Formula & Symmetry & Theory & Result \\
\hline
La-Ni-Rh-Al compound LaNiRhAl$_2$ & P4/nmm & r²SCAN & number of electrons in occupied 5d states per La atom 2.2; centre of gravity of the occupied La 5d states with respect to the Fermi energy -2.52 eV; number of electrons in occupied 4f states per La atom 0.2; centre of gravity of the occupied La 4f states with respect to the Fermi energy -1.77 eV; number of electrons in occupied 3d states per Ni atom 8.9; centre of gravity of the occupied Ni 3d states with respect to the Fermi energy -1.80 eV \\
Ca$_4$ZrNb$_3$N$_8$ (calcium zirconium niobium nitride) & R$\bar{3}$m & r²SCAN & V$_{zz}$ at the Zr nucleus 1.07 ×10²¹ V/m²; Zr-site field-gradient asymmetry parameter 0.00; magnitude of C$_Q$(Zr) 4.57 MHz; maximum zirconium nuclear quadrupole resonance (NQR) frequency 1.37 MHz; V$_{zz}$ at the Nb nucleus 2.24 ×10²¹ V/m²; Nb-site field-gradient asymmetry parameter 0.66 \\
Li$_2$AcNpF$_8$ (lithium actinium neptunium fluoride) & I$\bar{4}$ & r2SCAN+U & NN Li–F separation 1.89 Å; NN Np–F separation 2.39 Å; NN Ac–F separation 2.48 Å \\
Cs$_3$Rb$_5$H$_8$ (cesium rubidium hydride) & R$\bar{3}$m & r2SCAN+rVV10 & G-modulus 8.1 GPa; tensile modulus 19.7 GPa; lateral contraction ratio ν 0.22; mass per unit volume 3.08 g/cc; bulk modulus −V(∂P/∂V) 11.9 GPa; universal anisotropy factor A$_U$ 0.94 \\